DFT results

low-density amorphous structure of InGaZnO$_{4}$ at 4.75 grams per cubic centimetre, H atom (neighbours Ga at 1.66 Å (which has 3 O), In at 1.98 Å (3 O); nearest O at 2.77 and 2.80 Å) at an O vacancy holding one H (charge 0; as H on metal; the missing O was bonded to 2 In and 1 Ga; nearest metals Ga at 1.8 Å, In at 2.0 Å, In at 3.0 Å, Zn at 3.1 Å and In at 3.8 Å) by HSE06 on r2SCAN geometries (remark: a learned potential made the glass; this form is never the stable one in HSE06) → site-projected s spin magnetisation (PAW sphere) 0.001 electrons
amorphous Ga$_{2}$O$_{3}$ (a-Ga$_{2}$O$_{3}$), O atom (neighbours Ga at 1.90 Å (which has 5 O), Ga at 2.00 Å (5 O), Ga at 2.09 Å (5 O), Ga at 2.16 Å (4 O); 2.52 Å from the defect) at an O vacancy holding one H (charge 0; as H on metal; the missing O was bonded to 3 Ga; nearest metals Ga at 1.9 Å, Ga at 2.0 Å, Ga at 2.4 Å, Ga at 3.4 Å and Ga at 3.6 Å) by HSE06 on r2SCAN geometries (remark: a learned potential made the glass; it may ionize in a larger cell; this form is never the stable one in HSE06) → site-projected s spin magnetisation (PAW sphere) 0.009 electrons, α minus β p-electron population in the atom's PAW sphere 0.039 electrons
amorphous InGaZnO_x (In/Ga/Zn molar ratio 2/1/2), O atom (neighbours Ga at 1.87 Å (which has 4 O), Zn at 2.10 Å (4 O), In at 2.26 Å (5 O), In at 2.30 Å (4 O); 2.08 Å from the defect) at an O vacancy (charge +1; the missing O was bonded to 2 In and 1 Ga; nearest metals In at 1.7 Å, In at 2.1 Å, Ga at 2.1 Å, Ga at 3.2 Å and Zn at 3.4 Å) by HSE06 on r2SCAN geometries (remark: a learned potential made the glass; it may ionize in a larger cell; this form is never the stable one in HSE06) → site-projected s spin magnetisation (PAW sphere) 0.008 electrons, α minus β p-electron population in the atom's PAW sphere 0.054 electrons
amorphous In-Ga-Zn oxide (In:Ga:Zn = 4:1:1), In atom (neighbours O at 2.10, 2.16, 2.18, 2.21 and 2.48 Å; nearest metal Zn at 3.11 Å; 5.29 Å from the defect) at an O vacancy holding one H (charge 0; as H on metal; the missing O was bonded to 2 In, 1 Ga and 1 Zn; nearest metals Zn at 2.0 Å, In at 2.3 Å, In at 2.3 Å, Ga at 2.3 Å and Ga at 3.3 Å) by r2SCAN (remark: a learned potential made the glass; it may ionize in a larger cell; this form is never the stable one in HSE06) → site-projected s spin magnetisation (PAW sphere) 0.034 electrons, α minus β p-electron population in the atom's PAW sphere 0.023 electrons, d-orbital spin population in the atom's PAW sphere 0.007 electrons
amorphous InGaZnO_x (In/Ga/Zn molar ratio 1/3/6), O atom (neighbours Ga at 1.84 Å (which has 4 O), Ga at 1.84 Å (4 O), Zn at 1.96 Å (3 O); 3.66 Å from the defect) at an O vacancy holding one H (charge 0; as H on metal; the missing O was bonded to 4 Zn; nearest metals Zn at 2.0 Å, Zn at 2.0 Å, Zn at 2.0 Å, Zn at 2.2 Å and Zn at 3.2 Å) by r2SCAN (remark: a learned potential made the glass; it may ionize in a larger cell; this form is never the stable one in HSE06) → site-projected s spin magnetisation (PAW sphere) 0.005 electrons, α minus β p-electron population in the atom's PAW sphere 0.033 electrons
amorphous In-Ga oxide (In:Ga = 1:2), In atom (neighbours O at 2.12, 2.14, 2.18, 2.21, 2.26 and 2.57 Å; nearest metal Ga at 3.22 Å; 5.01 Å from the defect) at an O vacancy holding one H (charge 0; as H on metal; the missing O was bonded to 2 In and 1 Ga; nearest metals In at 1.8 Å, Ga at 1.9 Å, In at 2.4 Å, Ga at 3.2 Å and Ga at 3.3 Å) by HSE06 on r2SCAN geometries (remark: a learned potential made the glass; it may ionize in a larger cell; this form is never the stable one in HSE06) → site-projected s spin magnetisation (PAW sphere) 0.002 electrons, α minus β p-electron population in the atom's PAW sphere 0.000 electrons, d-orbital spin population in the atom's PAW sphere 0.000 electrons
amorphous InGaZnO_x (In/Ga/Zn molar ratio 1/2/1), Ga atom (neighbours O at 1.80, 1.85 and 1.89 Å; nearest metal Ga at 2.83 Å; 1.79 Å from the defect) with the most spin in its sphere at an O vacancy (charge +1; the missing O was bonded to 3 Ga; nearest metals Ga at 1.8 Å, Ga at 1.8 Å, Ga at 2.4 Å, Ga at 3.3 Å and Zn at 3.4 Å) by HSE06 on r2SCAN geometries (remark: a learned potential made the glass; this form is never the stable one in HSE06) → site-projected s spin magnetisation (PAW sphere) 0.065 electrons, α minus β p-electron population in the atom's PAW sphere 0.090 electrons, d-orbital spin population in the atom's PAW sphere 0.013 electrons